Calculated properties

[DFT (r2SCAN)] substitutional hydrogen on an oxygen site (H_O) in amorphous SnO₂, 0 charge state, H–Sn bond lengths 1.81 Å and 1.85 Å, shortest H···O distance 2.67 Å (remark: a learned potential made the glass): q_Bader(H) = -0.32 e
[RPBE] a regular Hf-O bond near the interface of HfO2 on Ge(001), 1.8 Å into the amorphous HfO2 from interface 1, the upper (001) face of Ge against HfO2, total charge 0, reaction: Hf-O + H2 → Hf-H + H-O (remark: one path at one site in one model; an end point may not be fully relaxed; not checked against measurements): reaction energy = 0.93 eV
[ωB97M-V//r²SCAN+rVV10] β-Si3N4(0001) with 6.0 NH2 and 6.0 NH per nm², etch step (*N)2SiF2 + HF(g) + NH3(g) → (*N)SiF3 + *NH + NH3(g) (HF breaking the Si-N back bond, with NH3 as the proton's relay; once the site has reacted with 1 HF; the site also has a dative bond to *NH2), 1.50 nm² cell (remark: r2SCAN+rVV10 missed its lab check on barriers): activation energy from the adsorbed state = 1.43 eV, transition state energy with respect to the separated reactants = 0.13 eV, E_TS − E_products(ads) = 1.21 eV
[DD-PBE0 on HSE06 geometries] β-Ga₂O₃, Ir atom occupying a Ga lattice site, charge +1, spin 1/2, on the Ga site with 6 O at a mean 2.00 Å, about Cs symmetry, nucleus: Ga with 6 O at 1.92 to 2.10 Å, 3.1 Å from the atom with the most spin, mean of 2 alike: ⁶⁹Ga nuclear quadrupole coupling eQV_zz/h = 11.7 MHz, Voronoi spin population of the atom = -0.001 electrons
[DFT (r2SCAN)] B (interstitial) at the commensurate heterointerface of B20-type CoSi(001) and Ru(0001), 1 solute per 0.96 nm², 5:15 surface unit cell match, twist angle 11.6°, Ru strain 2.5% and -1.4% (remark: this method missed its lab check; an idealized interface, with no sites tried inside the Ru; r2SCAN probably overstates its magnetism; the host has moments that may be an artifact; the interface was relaxed in a higher electronic state; the conductor would break within itself first): Rice-Wang embrittlement energy per solute atom, signed negative for embrittlers and positive for cohesion enhancers, solute ending up on the Ru fracture surface = -0.25 eV, segregation-induced change in ideal work of fracture per unit area, solute ending up on the Ru fracture surface = -0.04 J/m²
[G0W0@ωB97X-D3(BJ)//ωB97X-D3(BJ)] gaseous ZrCl(NH2)3, name: triamidochlorozirconium (remark: not checked against measurements): binding energy of occupied level 1, counted from the highest, with levels of like energy grouped = 9.7 eV, binding energy of occupied level 2, counted from the highest, with levels of like energy grouped = 9.9 eV, binding energy of occupied level 3, counted from the highest, with levels of like energy grouped = 11.3 eV, binding energy of occupied level 4, counted from the highest, with levels of like energy grouped = 12.0 eV, binding energy of occupied level 5, counted from the highest, with levels of like energy grouped = 13.0 eV, binding energy of occupied level 6, counted from the highest, with levels of like energy grouped = 16.2 eV
[r²SCAN+rVV10] amorphous GeSe2, one NH3 molecule, at one cell's lowest site, centred 2.51 Å from the nearest atom of the undisturbed glass, closest contact N to Se 2.71 Å, at rest (remark: a learned potential made the glass; counted from a lower form of the glass): 7th highest harmonic vibrational wavenumber of the guest in the rigid glass = 420 cm-1, 8th highest harmonic vibrational wavenumber of the guest in the rigid glass = 370 cm-1, 9th highest harmonic vibrational wavenumber of the guest in the rigid glass = 190 cm-1, 10th highest harmonic vibrational wavenumber of the guest in the rigid glass = 110 cm-1
[optB86b-vdW] bilayer of GaSe-type Ga2SSe (Se-Ga-Ga-S from the bottom) on PtSe2 midway between AbC AbbA and AbC BccB stacking, atomic planes listed from the bottom, A/B/C for anions, layers strained to share one in-plane unit cell (remark: not checked against measurements): dipole potential step (upper vacuum relative to lower vacuum) = -109.8 mV
[binary-encounter-Bethe (BEB) theory on G0W0 levels//ωB97X-D3(BJ)] gaseous Mg(OEt)2, name: diethoxomagnesium (remark: this method missed its lab check): peak total electron-impact ionisation cross-section = 18.5 Å²
[HISS] O vacancy near the interface of nitrided SiO2 on 4H-SiC(11-20), 2.0 Å from interface 1 in a-SiO₂, coordinated by 2 Si (remark: one site in one model; the same calculation in HSE06 missed its lab check): U_eff (q = +1) = -1.40 eV
[r²SCAN+rVV10] H-covered Co(0001) at a coverage of 4.8 H atoms/nm², starting from the clean surface, removal of one surface atom as Co(g), surface area of 0.63 nm² per cell (remark: not checked against measurements; an upper bound): ΔE_removal at the most favorable site found, with any ligands drawn from the surface = 6.36 eV
[RPBE + defect scattering theory] CuAl (C2/m, #12), Cl at a vacancy of Cu near Cu on Al's site, substituting one 2d Al atom, β = 125° (remark: not checked against measurements): isotropic average of the dilute-limit defect resistivity per at.% = 25.5 μΩ cm per at.%